First-principles data

According to DFT (r2SCAN), lithium gold gallium germanide (Li2Au2GaGe) [P-6m2, no. 187] has a hyperbolic bandwidth of 0.00 eV and a mean imaginary part of the interband dielectric function from 800 to 2500 nm of 29. According to DFT (r2SCAN), the Pd-Pt-Zn compound Pd3PtZn [C2/c, no. 15] has an occupation n_4d per Pd atom of 9.4, a barycentre of the filled part of the Pd 4d band referenced to the Fermi energy of -2.65 eV, an occupation n_5d per Pt atom of 9.1, a barycentre of the filled part of the Pt 5d band referenced to the Fermi energy of -2.88 eV, an occupation n_3d per Zn atom of 10 and a barycentre of the filled part of the Zn 3d band referenced to the Fermi energy of -6.98 eV. According to DFT (r2SCAN), magnesium chromium boride (MgCr2B6) [Immm, no. 71] has a plasma frequency ω_p of 3.02 eV, a √⟨v_F²⟩ of 2.94 ×10⁵ m/s, an interconnect figure of merit ρλ of 17.4 ×10⁻¹⁶ Ω m², a minimum unscreened plasma frequency of 2.53 eV, a largest principal value of ω_p of 3.40 eV and a ρλ along the most favorable axis of 14.1 ×10⁻¹⁶ Ω m². According to DFT (r2SCAN), titanium chromium silicide (TiCr2Si6) [C222, no. 21] has a magnetic moment at the Ti site of 0.22 μB and a magnetic moment at the Cr site of 0.89 μB. According to DFT (r2SCAN), magnesium vanadium oxide (Mg3V2O8) [Cmce, no. 64] has an occupation n_3d per V atom of 2.9, a centroid of the occupied V 3d PDOS (E_VBM = 0) of -3.10 eV, an occupation n_2p per O atom of 5.0 and a centroid of the occupied O 2p PDOS (E_VBM = 0) of -2.07 eV. According to DFT (r2SCAN), lanthanum cobalt nickel germanide (La2CoNi3Ge4) [P-4m2, no. 115] has a magnetization M of 0.00 μ_B/atom. According to r2SCAN+rVV10, hafnium tin fluoride (HfSnF6) [P2/c, no. 13] has a valence-band hole effective mass at an angle of 12° to the reciprocal axis a* of 1.1 m_0, a m* of holes at 12° from the c-axis of 2.1 m_0 and a m*_h,b of 2.9 m_0. According to DFT (r2SCAN), barium gold silicide (BaAu5Si2) [Pnma, no. 62] has a ⟨q_Bader⟩(Ba) of 1.43 e, a ⟨q_Bader⟩(Au) of -0.64 e and a ⟨q_Bader⟩(Si) of 0.88 e. According to r2SCAN+rVV10, cesium cobalt palladium sulfide (Cs2CoPd2S4) [Fmmm, no. 69] has an electron effective mass m_e* along the a direction of 0.57 m_0, an electron mass parallel to the b-axis of 2.6 m_0 and an electron mass parallel to the c-axis of 9.7 m_0. According to DFT (r2SCAN), the 237Np Mössbauer spectrum of lanthanum neptunium tantalum nitride (La2NpTaN6) [P21/c, no. 14] has an isomeric shift of Np referred to NpAl2 of -74 mm/s. According to DFT (r2SCAN), lanthanum iron gallium carbide (LaFe2Ga2C) [P4/mmm, no. 123] has an Im ε_inter at ħω = 0.5 eV of 34, an Im ε_inter at ħω = 0.75 eV of 27, an Im ε_inter at ħω = 1 eV of 32, an Im ε_inter at ħω = 1.25 eV of 37, an Im ε_inter at ħω = 1.5 eV of 29 and an Im ε_inter at ħω = 2 eV of 19. At the r2SCAN+rVV10 level, C14H13NO5 [P-1, no. 2] shows a ⟨q_Bader⟩(C) of 0.43 e, a ⟨q_Bader⟩(H) of 0.08 e, a ⟨q_Bader⟩(O) of -1.17 e and a ⟨q_Bader⟩(N) of -1.28 e. According to r2SCAN+rVV10, potassium lead sulfide (K5Pb2S5) [C2/m, no. 12] has a reflectivity at 450 nm of 17 %, a reflectivity at 550 nm of 21 %, a reflectivity at 633 nm of 19 % and a reflectivity at 650 nm of 18 %. At the r2SCAN+rVV10 level, C12H12Cl2GaN [P21] shows a ΔE_f of -0.17 eV/atom. At the r2SCAN+rVV10 level, C28H24CoN6O8 [P-1, no. 2] shows a m*_DOS (electrons) of 6.6 m_0, an electron effective density of states (Nc) at 300 K of 4.2e+20 cm⁻³, an energy distance to the next-lowest conduction band with the same spin orientation of 0.03 eV, a ΔE from CBM to opposite-spin CBM of 0.09 eV, a density of states effective mass of holes of 12 m_0 and an effective density of states at the valence band edge at 300 K of 9.9e+20 cm⁻³. At the r2SCAN+rVV10 level, NiPtS4 [P2/m] shows a bulk modulus B_0 of 48 GPa. According to DFT (r2SCAN), mercury osmium fluoride (Hg2OsF8) [P-1, no. 2] has a shortest Os–F bond length of 1.89 Å and a shortest Hg–F bond length of 2.27 Å. At the r2SCAN shifted to the HSE06 gap level, SrNdH5 [I41md] shows an ordinary index n_o at 589 nm (E ⊥ c) of 2.45 and a c-axis refractive index at 589 nm of 2.42. According to DFT (r2SCAN), nickel aluminum silicide (Ni4Al3Si) [R3, no. 146] has a mean imaginary part of the interband dielectric function from 800 to 2500 nm of 20. According to DFT (r2SCAN), scandium rhodium palladium antimonide (ScRhPdSb) [F-43m, no. 216] has a plasma frequency ω_p of 4.17 eV, a √⟨v_F²⟩ of 4.73 ×10⁵ m/s and an interconnect figure of merit ρλ of 13.7 ×10⁻¹⁶ Ω m². At the r2SCAN+rVV10 level, RbNbOI4 [C2, no. 5] shows an atomic volume of 34.0 Å³ per atom. According to r2SCAN+rVV10, C26H34Cl4NOPPd [P1] has a shortest N–Pd bond length of 2.04 Å and a shortest Pd–Cl bond length of 2.30 Å. According to r2SCAN+U, BaY2CoO5 [Pnma] has a ⟨q_Bader⟩(Ba) of 1.54 e, a ⟨q_Bader⟩(Y) of 2.19 e, a ⟨q_Bader⟩(Co) of 1.26 e and a ⟨q_Bader⟩(O) of -1.43 e. At the r2SCAN+rVV10 level, C12H12CuN12 [C2/c, no. 15] shows an occupation n_1s per H atom of 0.7 and a centroid of the occupied H 1s PDOS (E_VBM = 0) of -6.65 eV.